Simulation summary

BaAl4 (I4/mmm), (100) surface, 9.1 Å film
functional: PBEsol
specific surface energy: 0.90 J/m²

PbTiCl6 (R3), sheet, 1 layer
functional: PBE+D3(BJ)
avg. NN distance rNN: 2.420 Å
distance between the outermost atomic planes: 2.773 Å
a-axis length: 6.764 Å

SiGe (R3m), neutral vacant Ge site (Va_Ge) (next to 1 Ge and 3 Si), 32-atom cell
functional: PBE
remark: doubtful
total spin moment ms of the cell: 0.400 μB
largest on-site spin moment: 0.025 μB

Ge₂SnN₄ (I4̄2d)
functional: PET-MAD-S 1.6 (machine-learned potential)
stiffness matrix element C44: 128.8 GPa
max. Γ phonon freq. (computed cell): 821.0 cm^-1
VRH Poisson's ratio: 0.291
Vickers hardness (empirical model): 12.49 GPa
longitudinal wave speed cL in a polycrystal: 6.782 km s⁻¹
speed of sound (shear waves, polycrystal): 3.683 km s⁻¹